Calculated properties

DFT (PBEsol) run on Ir₁₂TiHf₃ [No. 123], neutral vacant hafnium site (site 2 of 2), 32-atom simulation cell, with respect to the elemental phases finished: defect formation energy = 6.27 eV
r2SCAN meta-GGA run on Zn₇CdS₆Se₂ [No. 156], neutral vacant zinc site (site 4 of 7), 48-atom simulation cell finished: mean outward shift of the defect site's first shell of neighbours = -0.027 Å, largest shift of a host atom = 0.186 Å
TM run on RhMgSi₂ [No. 63], neutral vacant silicon site, 32-atom simulation cell, with respect to the elemental phases (remark: doubtful: it includes the strain energy of another functional's geometry) finished: defect formation energy = 1.96 eV
r2SCAN meta-GGA run on (010)-oriented V₂Ti₃C₅ surface [No. 12], t_film = 6.3 Å finished: mean distance to the nearest neighbour = 2.059 Å, distance between the film's outermost nuclei = 4.320 Å, shortest distance between two atoms = 1.948 Å
DFT (PBEsol) run on VNbO₅ [No. 62], carbon at the oxygen position (site 3 of 4), 1 of 20 replaced finished: net spin moment of the cell = 2 μB, largest spin moment on one atom = 0.799 μB
DFT (PBEsol) run on TaRhSi [Pnma], (100) surface, 9.5 Å film finished: density of states within about 0.2 eV of the Fermi level = 0.419 states/eV per atom
GAM run on In5AlAs4Sb2 [P3m1], Pb substituting for In (site 2 of 5), 1 in 15 (remark: doubtful) finished: substitution energy = 0.85 eV
r2SCAN+rVV10 run on NiPtTi₂Ge₂ [No. 6], neutral vacant platinum site (site 2 of 4), 48-atom simulation cell finished: theoretical widest gap near the Fermi level = 0.455 eV, theoretical gap between filled and empty levels = 0.455 eV
DFT (PBEsol) run on (001)-oriented MoTi₂ surface [No. 139], t_film = 18.9 Å finished: theoretical band gap = 0.00 eV
HISS run on (010)-oriented Li₃SbNi₂O₆ surface [No. 12], t_film = 13.4 Å finished: ionization energy = 6.71 eV
r2SCAN+D3(BJ)-ATM run on Ba2TiRuO6 [P4/mmm] finished: density of states within about 0.4 eV of the Fermi level = 0.173 states/eV per atom, spin polarisation near the Fermi level = -50.75 %, largest spin moment on one atom = 1.116 μB
r2SCAN meta-GGA run on CsCl-type AlPd, cobalt at the aluminum position, 1 of 16 replaced (remark: doubtful) finished: net spin moment of the cell = 2.061 μB
r2SCAN meta-GGA run on AlCuPt [No. 164], neutral vacant aluminum site, 36-atom simulation cell, with respect to the elemental phases finished: defect formation energy = 2.34 eV
DFT (PBEsol) run on CaSiN₂ (calcium silicon nitride) [No. 122] finished: mean electron mass = 1.31 m_e
HSE06 hybrid DFT run on Cd₃BeTe₄ [No. 121] finished: energy of formation = -0.54 eV/atom
r2SCAN meta-GGA run on WMnCa₂N₄ [No. 31], neutral vacant nitrogen site (site 2 of 3), 32-atom simulation cell, with respect to the elemental phases finished: defect formation energy = 3.22 eV